Crystal	Space group	Case	Functional	Remark	Result
a-InGaZnO (In:Ga:Zn = 2:1:1)	-	O atom (neighbours Ga at 1.87 Å (which has 4 O), Ga at 1.92 Å (4 O), In at 2.15 Å (6 O)), pristine, quenched model 7, 1 eV broadening, energies calibrated against the measured ZnO peak	r2SCAN with half a core hole	such values missed their lab check; a learned potential made the glass	O K-edge XANES onset energy at σ = 0.25 Mb 532.25 eV; O K-edge XAS centroid (528–548 eV) 538.67 eV; photon energy of the 1st of 2 absorption maxima at the oxygen K edge 534.8 eV; absorption peak position E_peak at the O K edge (peak 2 of 2) 539.5 eV
amorphous oxide of In and Ga in the atomic ratio 1:5	-	O atom (bonded to 3 Ga; 3.30 Å from the defect) at an O vacancy (charge +2; the missing O was bonded to 3 Ga; nearest metals Ga at 1.8 Å, Ga at 2.0 Å, Ga at 2.3 Å, Ga at 2.5 Å and Ga at 3.2 Å)	r²SCAN	such values missed their lab check; a learned potential made the glass; includes a lasting rearrangement of the glass	¹⁷O NMR quadrupolar coupling parameter C_Q 6.68 MHz; EFG asymmetry parameter η 0.47
Cl on O's site in amorphous In-Ga-Zn oxide (In:Ga:Zn = 1:1:4)	-	mean over sites	r2SCAN + transition-state theory	a learned potential made the glass; not checked against measurements; a lower hop is often missed; one hop doesn't show how mobile it is	log₁₀(k/s⁻¹) for the lowest-barrier Cl hop to another site, q = +1, 100 °C -4.9; log₁₀(k/s⁻¹) for the lowest-barrier Cl hop to another site, q = +1, 250 °C 0.2; log₁₀(k/s⁻¹) for the lowest-barrier Cl hop to another site, q = +1, 400 °C 3.0
ZB GaAs	-	point defect Pd_{Ga}, μ_tot(q = +1) = 2 μB, μ_tot(q = 0) = 3 μB	DD-r2SCAN + one-dimensional multiphonon theory with HSE06 coupling	the spin is unsure; from an extrapolated curve; such values missed their lab check badly, and real capture can be far faster	direct non-radiative multiphonon capture cross-section for holes at 300 K, defect initially in charge state 0 2.3e-14 cm²
wurtzite AlN	-	(N_{i}–Zr_{Al}) defect complex, charge +1, spin 1/2, about C1 symmetry, nucleus: N with 1 N at 1.34 Å, 1 Al at 1.79 Å and 1 Zr at 2.06 Å, part of the defect and with the most spin	r2SCAN on HSE06 geometries	in a test radical the isotropic part was over 25% off the all-electron value	isotropic hyperfine parameter A_iso of ¹⁴N 37.8 MHz; ¹⁴N anisotropic hyperfine constant b (A∥ = a + 2b) 30.2 MHz
hydroxylated monoclinic HfO2(-111), with 2.3 terminal OH and 2.3 bridging OH per nm²	-	band of the symmetric Si-Cl stretch of Cl bonded to Si (mixed with the Hf-O stretch of O bonded to Hf and Si; Si-Si stretch of Si bonded to three Cl and Si; the higher in wavenumber of 2 such; one mode per cell) at the reacting site after the step O-H* + Si2Cl6 → O-Si(SiCl3)Cl2* + HCl (SiCl3 = trichlorosilyl), 1.3 nm² cell	GGA-PBEsol	the product may have lower forms	average length of the bonds undergoing the stretching vibration 2.059 angstrom
amorphous oxide of In and Ga in the atomic ratio 1:1	-	Ga atom (bonded to 4 O; 3.61 Å from the defect) at an O vacancy (charge 0; the missing O was bonded to 3 In and 1 Ga; nearest metals Ga at 1.6 Å, In at 2.1 Å, In at 2.6 Å, In at 2.6 Å and Ga at 3.6 Å)	r²SCAN	not checked against measurements; a learned potential made the glass; with the core hole its sign may differ	Ga 1s BE shift (initial state only) vs. mean Ga BE of the defect-free film 0.50 eV; initial-state chemical shift of the Ga 1s XPS binding energy from the same atom's defect-free value 0.03 eV
reaction Co(CO)3(NO)* → Co(CO)2(NO)* + CO* on Al/Co-terminated CoAl(110) precovered with 4.4 CH3 per nm²	-	slab cell with a surface area of 0.91 nm²	rev-vdW-DF2	this method missed its lab check on clean surfaces' barriers; the layer rearranges into a higher form than its reference, and a lower one may exist; the saddle has no imaginary mode on a rigid slab; further bonds break past the saddle	activation barrier relative to the adsorbed reactant 0.02 eV
otherwise clean AlSb(110) surface	-	reaction H* → H(g) (desorption of a radical) at a surface Al atom, nothing adsorbed on one neighboring Sb, simulation cell of 1.61 nm²	HSE06-D3(BJ)//r2SCAN+rVV10	not checked against measurements	desorption energy (E_des) 1.82 eV
amorphous InGaZnO4 with 6.9 OH per nm²	-	reaction O-WCl4* + H2O → O-WCl3(OH)* + HCl (co-reactant's ligand exchange; following O-H* + WCl5 → O-WCl4* + HCl; the grafted W is bonded to one O and one OH of the surface), 1.16 nm² cell	RPBE//r2SCAN+rVV10	not checked against measurements; charge probably enters the slab's conduction band, so it's sensitive to the k-mesh and method; one patch of a glass that a learned potential made; other bonds change too; the reference surface relaxed to a lower form; the starting fragment isn't quite the equation's	E_rxn (separated products vs. separated reactants) -0.48 eV
Ir(111), with a quarter layer of O in fcc hollows (2×2)	-	surface Ir atom (bonded to 9 Ir, and to N of the adsorbate; 1.1 Å below the adsorbate-free surface's top heavy atom) beside intact adsorbed HNEt2, coverage 0.98 per nm²	RPBE ΔSCF on r2SCAN+rVV10 geometries	its lab check passed, but had no case like this	binding energy of the Ir 4f7/2 photoemission line (zero at the Fermi level, calibrated using one measured line) 60.43 eV; Ir 4f7/2 relative binding energy (substrate line set to zero) -0.38 eV
reactant complex of the gas-phase abstraction Ru(CH2CHCHCH2)(PhEt) + F → Ru(cyclo[C(CHCH3)CHCHCHCHCH])(CH2CHCHCH2) + HF	-	doublet; PhEt: ethylbenzene	ωB97X-D3(BJ)	-	scissile C–H bond distance 1.10 angstrom; C–H Mayer BO (bond cleaved in the reaction) 0.94; F-H internuclear distance for the bond formed in going from reactants to products 4.00 angstrom; Mayer bond order for the fluorine–hydrogen bond established in the course of the reaction 0.00
CaTiO3 in the perovskite structure with 1 In and 1 F substituting for Ti and O, respectively, per 8 f.u.	-	stress-free P1 cell, most stable ordering found, pseudocubic frame with a ≤ b ≤ c	GGA-PBEsol	the same calculation in PBEsol on the r2SCAN+rVV10 structure missed its lab check	optical relative permittivity parallel to a 5.64; b-axis optical permittivity 5.65; optical dielectric constant along the c axis 5.43
H2O* decomposition to OH* and H* on the (211) face of rhodium carrying 1.7 acetylacetonate groups per square nanometer	-	1.78 nm² cell, acac: acetylacetonate	rev-vdW-DF2	-	d(O–H) at the transition state for the bond being cleaved 1.55 angstrom; imaginary frequency of the transition state (magnitude, rigid slab) 704 cm-1; Bader charge on the adsorbate in the transition state (net) -0.24 e; ZPVE correction to the forward barrier height -0.20 eV
F-decorated V_S near the interface between amorphous HfO2 and monolayer MoS2	-	within 1L MoS2, 1.5 Å away from interface no. 1	r2SCAN+rVV10	one site in one model; not checked against measurements	ΔE_rxn for passivation against F2 molecules at a mid-gap E_F of monolayer MoS2 (negative exothermic) -3.96 eV; passivation reaction energy (negative if exothermic) from HF, releasing 1/2 H2 (Fermi level at mid-gap of monolayer MoS2) -1.15 eV
O vacancy with added 2 H near the interface of SiO2 on the polar faces of 4H-SiC	-	5.0 Å into the amorphous SiO2 from interface 1, the Si face (0001) of 4H-SiC against SiO2	HSE	one site in one model	total spin magnetization in charge state 0 0.00 μB
amorphous In-Zn oxide (In:Zn = 1:2)	-	O atom (neighbours Zn at 1.93 Å (which has 4 O), In at 2.05 Å (5 O), In at 2.13 Å (6 O); 3.23 Å from the defect) at an O vacancy (charge +2; the missing O was bonded to 3 Zn; nearest metals Zn at 2.1 Å, Zn at 2.2 Å, Zn at 2.8 Å, Zn at 2.8 Å and Zn at 3.2 Å), 1 eV broadening, energy scale calibrated to ZnO's measured peak	r2SCAN with half a core hole	not checked against measurements; a learned potential made the glass	cross section at the 1st of 4 maxima in the O K-edge NEXAFS spectrum 0.69 Mb; absolute height of the 2nd of 4 peaks in the oxygen K-edge absorption spectrum 0.70 Mb; peak absorption cross section σ_peak at the oxygen K edge (3rd peak out of 4) 1.12 Mb; oxygen K-edge X-ray absorption cross section at peak 4 of 4 0.57 Mb
the reaction HfCpCl3(g) → 1/4 HfC(s) + 7/2 C(s) + 3/4 HfCl4(g) + 5/4 CH4(g)	-	-	RPBE//rev-vdW-DF2	this method missed its lab check, putting depositions too far uphill	electronic energy change of the reaction, ΔE -1.06 eV; reaction free energy ΔG(T = 200 °C, p_i = 1 bar for each gas) -1.62 eV; reaction free energy ΔG(T = 300 °C, p_i = 1 bar for each gas) -1.72 eV; reaction free energy ΔG(T = 400 °C, p_i = 1 bar for each gas) -1.81 eV
tetragonal molybdenum silicide (Mo5Si3)	I4/mcm, tetragonal	W5Si3 prototype, [001] tensile loading, all other stresses zero	GGA-PBEsol	past the first instability in r2SCAN	true stress at 10% tensile strain 22.5 GPa; true stress at 12.5% tensile strain 24.8 GPa; true stress at 15% tensile strain 26.2 GPa; true stress at 17.5% tensile strain 27.4 GPa; true stress at 20% tensile strain 28.5 GPa; true stress at 22.5% tensile strain 29.3 GPa
MoO2Cl2(ads) → MoO2Cl(ads) + Cl(ads) on tetragonal MoSi2(112) (Si termination, Cl precoverage 4.8 nm⁻²)	-	slab cell with a surface area of 1.24 nm²	RPBE//rev-vdW-DF2	the surface itself rearranges; the layer rearranges into a higher form than its reference, and a lower one may exist; no saddle, as the path falls straight to the products; the top lies below the separated reactants or products	highest energy on the proposed pathway, relative to the vapour-phase reactant 0.20 eV
the intermediate in the aqueous cleavage of the Si-Si bond of Si(SiH3)F2-SiH3 (a cluster model of silicon) by water	-	4 further explicit waters, in pure water, associative path; at this point: adduct	B3LYP-D4/C-PCM	-	Si–Si_LG distance (LG: leaving group) 2.355 angstrom; length of the new Si-O bond 1.711 angstrom; angle between the newly bound group and the leaving group at the reaction center 118 deg
corundum (Al2O3)	-	(C_{O}–C_{O}) defect complex, charge +1, spin 1/2, about C1 symmetry, nucleus: Al with 5 O at 1.83 to 2.06 Å and 1 C at 2.09 Å, 2.09 Å from the atom with the most spin	r2SCAN on HSE06 geometries	-	²⁷Al quadrupolar coupling constant -6.67 MHz; ∫(ρ↑ − ρ↓) dV over the atom's Voronoi cell 0.061 electrons
cubic BN (F-43m) with C/(C+N) = 6.25% (5.3×10²¹ cm⁻³)	-	neutral dopants on a regular lattice, r2SCAN cell of the dopant-free crystal, SOC off	HSE06 on r2SCAN geometries	not checked against measurements	p/N_A 1; theoretical band gap E_g of the undoped host 5.787 eV
reaction MoO2(acac)2(g) + 6 SiH(CH3)3(g) → Mo(s) + 5 Si(CH3)3(OH)(g) + 3 CHCCCH(g) + SiO(g) + 7 H2(g) + CH4(g)	-	acac: acetylacetonate	optB88-vdW//rev-vdW-DF2	this method missed its lab check, putting depositions too far uphill	electronic energy change of the reaction, ΔE 12.62 eV; reaction free energy ΔG(T = 200 °C, p_i = 1 bar for each gas) 4.33 eV; reaction free energy ΔG(T = 300 °C, p_i = 1 bar for each gas) 2.88 eV; reaction free energy ΔG(T = 400 °C, p_i = 1 bar for each gas) 1.39 eV
one Au adatom on the Cu(100) surface biaxially compressed by 3%	-	-	RPBE	not checked against measurements	surface migration energy by the hopping mechanism, easiest direction 0.420 eV; surface exchange barrier 0.948 eV
amorphous oxide of Ga and Zn in the atomic ratio 2:1	-	O atom (neighbours Ga at 1.80 Å (which has 4 O), Ga at 1.85 Å (4 O), Zn at 2.00 Å (4 O); 3.36 Å from the defect) at an O vacancy (charge +2; the missing O was bonded to 2 Ga and 1 Zn; nearest metals Zn at 2.6 Å, Ga at 2.9 Å, Ga at 3.0 Å, Ga at 3.1 Å and Ga at 3.2 Å)	LAK with a full core hole on r2SCAN geometries	such values missed their lab check; a learned potential made the glass	chemical shift of the O K absorption edge onset vs. the same atom with the defect absent -0.01 eV; O K-edge NEXAFS centroid shift referenced to the same atom without the defect -0.06 eV
zinc-blende InP	-	(P_{In}–P_{In}) defect complex, charge +2, Cs symmetry, local vibrational mode: the 9th highest of 12 found about its light atoms, in a phonon gap	r²SCAN	its lab check passed, but had no case like this; the defect has a further local mode, which wasn't calculated; further local modes may be missing; may depend on the cell's size and k-points	harmonic wavenumber 198 cm-1
η2-CuAl(001) (Al/Cu-terminated, axes b < c < a) with a CN adlayer	-	slab cell with a surface area of 1.23 nm²	rev-vdW-DF2	not checked against measurements; the surface itself rearranges; at best metastable in rev-vdW-DF2; may be far too high, as forms that rebuild the surface were set aside	average formation energy per adsorbate at a coverage of 8.1 nm⁻², relative to gas-phase CH4, NH3 and H2 2.47 eV; average formation energy per adsorbate at a coverage of 10.6 nm⁻², relative to gas-phase CH4, NH3 and H2 2.82 eV
Ni(cyclo[CCHCHCHCH])(CH2CHCH2) adsorbed on Ni/Si-terminated NiSi(010) (axes b < a < c)	-	-	rev-vdW-DF2	an adsorbate's ring lies on the surface, and has nearly left its metal	adsorbate net charge from Bader charge analysis -1.78 e; ΔΦ_ads at an area of 1.16 nm² per adsorbate -0.74 eV; highest unscaled harmonic adsorbate frequency ω_max 3112 cm-1
Si4O5N2 on (001)-oriented Si	-	Si dangling bond (backed by three Si, a centre of the Pb family) near the interface, 0.9 Å into the Si from interface 1, total charge 0, reaction: Si• + HF → Si-F + H	r2SCAN+rVV10	one path at one site in one model; not checked against measurements	ΔE_rxn (separated reactants → separated products) 0.64 eV
monoclinic yttrium aluminum nitride (YAl3N4)	Cm, monoclinic	point defect Ag_{Y}, ordered alloy	r2SCAN with HSE06 band edges	less sure for a partly filled d or f shell; the host's gap may be too narrow	(2+/0) level relative to the valence band maximum 0.89 eV; (2+/0) level's depth below the conduction band minimum 2.82 eV; (0/-) level relative to the valence band maximum 1.65 eV; (0/-) level's depth below the conduction band minimum 2.06 eV; (-/2-) level relative to the valence band maximum 2.35 eV; (-/2-) level's depth below the conduction band minimum 1.36 eV
amorphous SiO2 with one OH group per six Si atoms (Si36O75H6 model)	-	reaction Si-O + HBr → Si-Br + H-O of one molecule with one Si-O bond, one typical bond, r = 1.61 Å, θ(Si–O–Si) = 170°, nearest neighbors of attacked Si: 4 O, of leaving O: 2 Si	PBE0-D3(BJ) on r2SCAN+rVV10 geometries	the glass is a bond-switching model; the attacked bond doesn't fully break	theoretical Γ-point band gap of the product supercell 6.80 eV